DFT results

| Crystal | Space group | System | Method | E$_{vac}$ − E$_F$ [eV] |
|---|---|---|---|---|
| NiAuSn2 | P-3m1 | (01-11) surface, no spin | r2SCAN meta-GGA | 4.55 |
| tetragonal Ga$_2$Hf (114) | I4$_1$/amd, No. 141 | - | r2SCAN meta-GGA | 4.29 |
| orthorhombic HfOZr$_2$ (210) | Pnna, No. 52 | - | r2SCAN+rVV10 | 3.82 |
| L12 Pt$_3$Y (110) | Pm$\bar{3}$m, No. 221 | - | r2SCAN meta-GGA | 4.26 |
| tetragonal AsBaLi$_2$ (100) | P4/nmm, No. 129 | - | r2SCAN+rVV10 | 2.28 |
| orthorhombic Au$_3$Ca$_3$In (130) | Cmcm, No. 63 | - | r2SCAN meta-GGA | 3.33 |
| BaMg2Au3 | P6/mmm | (20-21) surface | r2SCAN meta-GGA | 2.97 |
| Fe3Al3Si2 | P-1 | (100) surface | r2SCAN meta-GGA | 4.46 |
| Sc6Rh2Al | Immm | (011) surface | r2SCAN meta-GGA | 3.89 |
| TmFe2Al | P63/mmc | (0001) surface | r2SCAN meta-GGA | 3.23 |
| Mg2ZrIr3 | Cmmm | (132) surface | r2SCAN meta-GGA | 4.35 |
| LiRu3Al4 | Pmmm | (001) surface | r2SCAN meta-GGA | 3.06 |
| trigonal CHf$_6$ (2$\bar{1}$$\bar{1}$1) | P$\bar{3}$1m, No. 162 | - | r2SCAN meta-GGA | 3.90 |
| hexagonal FeNb$_3$Se$_6$ (0001) | P6$_3$22, No. 182 | - | r2SCAN meta-GGA | 4.29 |
| hexagonal Fe$_2$Si$_3$Ti$_3$ (0001) | P6$_3$/mcm, No. 193 | - | r2SCAN meta-GGA | 4.10 |
| tetragonal N$_4$Ti$_5$ (310) | I4/m, No. 87 | - | r2SCAN meta-GGA | 2.98 |
| WRu3Si2 | P4/mmm | (110) surface | r2SCAN meta-GGA | 4.81 |
| orthorhombic GaGe$_2$Y$_2$ (121) | Immm, No. 71 | - | r2SCAN meta-GGA | 3.41 |
| trigonal Ge$_2$LaPd$_2$Sc (10$\bar{1}$3) | P$\bar{3}$m1, No. 164 | - | r2SCAN meta-GGA | 3.29 |
| L10 CrPt (101) | - | - | r2SCAN meta-GGA | 4.73 |
| tetragonal As$_2$CaNi$_2$ (103) | I4/mmm, No. 139 | NSP calculation | r2SCAN+rVV10 | 4.09 |
| hexagonal GaHfPd$_2$ (11$\bar{2}$2) | P6$_3$/mmc, No. 194 | - | r2SCAN meta-GGA | 4.09 |
| BiZr2O2 | P-3m1 | (01-11) surface | r2SCAN+rVV10 | 3.57 |
| orthorhombic Bi$_2$OSr$_3$ (130) | Cmcm, No. 63 | - | r2SCAN meta-GGA | 3.72 |